Relaxed structures from a DFT study of N on O's site next to Si on Hf's site in HfO2 (Pca21); on the O site with 3 Hf at a mean 2.10 Å

They can include metastable forms, forms that only their symmetry keeps from distorting, and reference structures, such as a clean host or a free molecule. Many lattices were held, and may come from another functional. Learned potentials proposed many of the starting structures, and made any amorphous part.

A supercell with the defect (47 Hf, 1 N, 95 O and 1 Si atoms, net moment 1 μB), relaxed in HSE06:
144
Lattice="-5.2461 -10.0602 5.0588 -5.2461 5.0301 -10.1176 5.2461 -5.0301 -10.1176" pbc="T T T"
Hf -0.177 -1.168 -17.7
O -1.425 -4.835 -16.462
O -1.391 0.199 -16.436
O -0.727 -2.182 -15.91
Hf -2.442 -6.207 -15.201
Hf 0.168 -3.855 -15.178
Hf -2.441 -1.166 -15.175
O -3.841 -5.217 -13.942
O -1.205 -4.869 -13.94
O -3.83 -0.193 -13.905
O -1.201 0.182 -13.906
O -4.531 -7.889 -13.358
O -1.897 -7.222 -13.392
O -4.553 -2.87 -13.359
O 0.702 -2.849 -13.372
O -1.902 -2.171 -13.367
Hf -0.155 -6.241 -12.668
Hf -2.781 -3.861 -12.662
Hf -2.782 -8.889 -12.637
Hf -5.418 -6.219 -12.635
Hf 2.441 -3.856 -12.647
Hf -0.166 -1.153 -12.614
Hf -2.798 1.171 -12.637
O -4.031 -10.253 -11.37
O -1.401 -9.882 -11.382
O -4.016 -5.22 -11.42
O 1.214 -5.218 -11.393
O -1.391 -4.853 -11.438
O 3.817 -4.836 -11.376
O -4.021 -0.189 -11.374
O -1.412 0.186 -11.377
O -0.705 -7.213 -10.867
O -3.311 -2.86 -10.869
O 1.907 -2.819 -10.862
O -3.322 -7.899 -10.831
O -5.941 -7.205 -10.821
O -5.942 -2.164 -10.829
O -0.691 -2.157 -10.831
O -3.327 2.175 -10.837
Hf -2.456 -11.228 -10.104
Hf -5.062 -8.886 -10.095
Hf 0.19 -8.876 -10.13
Hf -2.447 -6.185 -10.15
Hf 2.785 -6.217 -10.116
Hf -5.053 -3.857 -10.115
Hf 0.182 -3.857 -10.125
Hf -2.443 -1.177 -10.099
Hf -5.071 1.188 -10.117
O -3.839 -5.224 -8.916
O 1.405 -5.201 -8.863
O -1.231 -4.859 -8.941
O -6.469 -4.828 -8.855
O 4.037 -4.847 -8.853
O -3.838 -0.167 -8.86
O -6.471 0.193 -8.885
O -1.213 0.195 -8.854
O -3.821 -10.229 -8.827
O -1.231 -9.841 -8.843
O -4.531 -2.814 -8.371
O -1.924 -12.215 -8.296
O -4.523 -7.884 -8.253
O 0.682 -7.869 -8.3
O -7.179 -7.21 -8.314
O -1.924 -7.174 -8.296
O 3.319 -7.195 -8.302
O 0.711 -2.863 -8.315
O -7.182 -2.155 -8.312
O -1.915 -2.154 -8.297
O -4.544 2.185 -8.313
Hf -0.18 -11.229 -7.593
Hf -2.771 -8.854 -7.584
Hf 2.415 -8.872 -7.598
Hf -5.423 -6.175 -7.59
Hf -0.245 -6.124 -7.571
Hf -8.058 -3.852 -7.59
Hf -2.8 -3.876 -7.564
Hf 2.447 -3.869 -7.585
Hf -5.423 -1.168 -7.61
Hf -0.187 -1.194 -7.575
Hf -2.806 1.17 -7.581
O -4.16 -5.052 -6.481
O -1.216 -4.572 -6.487
O 1.212 -10.249 -6.349
O -4.014 -10.117 -6.296
O -1.397 -9.808 -6.303
O 1.253 -5.271 -6.313
O -9.309 -5.213 -6.318
O -6.72 -4.856 -6.325
O -4.045 -0.176 -6.333
O -1.41 0.211 -6.325
O -0.71 -12.203 -5.772
O 1.857 -7.879 -5.767
O -5.941 -7.19 -5.771
O -8.589 -2.855 -5.783
O 1.915 -2.88 -5.783
O -3.319 -2.831 -5.779
O -5.955 -2.19 -5.815
O -3.333 2.177 -5.772
O -0.66 -2.09 -5.713
N -0.947 -7.049 -5.592
O -3.257 -7.698 -5.467
Hf 0.166 -13.91 -5.056
Hf -7.701 -6.201 -5.051
Hf -5.065 -3.873 -5.112
Hf 0.155 -3.876 -5.092
Hf -2.436 -1.173 -5.059
Hf -2.447 -11.219 -5.043
Hf 0.18 -8.907 -5.035
Hf -5.069 -8.832 -4.991
Si -2.373 -6.512 -4.575
O -3.658 -5.43 -3.972
O -1.249 -5.041 -3.905
O -3.846 -10.282 -3.775
O -1.224 -9.876 -3.773
O -9.065 -5.202 -3.79
O -6.399 -4.879 -3.803
O -3.843 -0.211 -3.794
O -1.228 0.188 -3.778
O -1.914 -12.241 -3.252
O -4.519 -2.96 -3.263
O -1.91 -2.217 -3.263
O -7.169 -7.207 -3.243
O 0.669 -2.901 -3.213
O -4.582 -7.967 -3.125
O -1.974 -7.223 -3.099
Hf -2.776 -3.921 -2.602
Hf -2.827 -8.977 -2.463
Hf -5.428 -6.244 -2.512
Hf -0.116 -6.203 -2.502
Hf -0.181 -1.189 -2.521
O -4.012 -5.23 -1.341
O -1.381 -4.832 -1.318
O -4.026 -10.267 -1.246
O -1.403 -9.899 -1.249
O -3.327 -7.92 -0.661
O -5.952 -7.188 -0.689
O -3.321 -2.879 -0.746
O -0.708 -2.158 -0.704
Hf -2.454 -11.256 0.024
Hf -5.084 -8.895 0.017
Hf -2.436 -6.209 -0.018
O -3.85 -5.213 1.223
O -3.852 -10.261 1.275
O -4.565 -7.89 1.826
